Calculations on a (0001)-oriented surface of PbS2 (P-3m1) with r2SCAN+rVV10 yield an ionization energy of 6.85 eV.
With DFT-r2SCAN, we obtain for a (11-20)-oriented surface of MgGaAsPo (R3m) an ionization energy of 4.97 eV.
Calculations on the (111) surface of antifluorite Rb2O (Fm-3m) with DFT-r2SCAN yield an ionization energy of 1.69 eV.
With r2SCAN+rVV10, we obtain for a (100)-oriented surface of Tc2OBr2Cl4 (C2/m) an ionization energy of 6.53 eV.
With DFT-r2SCAN, we obtain for a (01-12)-oriented surface of Sc2(CN2)3 (R-3c) an ionization energy of 6.62 eV.
With DFT-r2SCAN, we obtain for a (110)-oriented surface of chalcopyrite ZnGeSb2 an ionization energy of 4.74 eV.
With r2SCAN+U, we obtain for a (0001)-oriented surface of Mn2FeRuO6 (R-3) an ionization energy of 4.46 eV.
With DFT-r2SCAN, we obtain for the (101) surface of WTeO6 (Imma) an ionization energy of 7.25 eV.